At the PBE level, YBO2Se (Cmc21, orthorhombic) shows a formation energy of -2.48 eV/atom.

According to DD-r2SCANH, Ca3Al2N4 (C2/c) has a calculated band gap of 4.38 eV.